Ag2CuNiO4 [P2/m]; r²SCAN+U; minimum nickel–oxygen bond distance d_min 1.97 angstrom; minimum copper–oxygen bond distance d_min 1.99 angstrom; minimum silver–oxygen bond distance d_min 2.06 angstrom
Ir1 Pt1 Rh14 [Amm2]; r²SCAN; first-neighbor distance r(Rh–Rh) 2.67 angstrom; minimum rhodium–iridium bond distance d_min 2.69 angstrom; minimum rhodium–platinum bond distance d_min 2.69 angstrom
ScCoNiGa [F-43m]; r²SCAN; minimum cobalt–gallium bond distance d_min 2.60 angstrom; minimum scandium–nickel bond distance d_min 2.60 angstrom
As1 Nb10 Sn3 Ta2 [Pmmm]; r²SCAN; first-neighbor distance r(Nb–Nb) 2.53 angstrom; first-neighbor distance r(Ta–Ta) 2.61 angstrom; minimum niobium–arsenic bond distance d_min 2.85 angstrom; minimum niobium–tin bond distance d_min 2.93 angstrom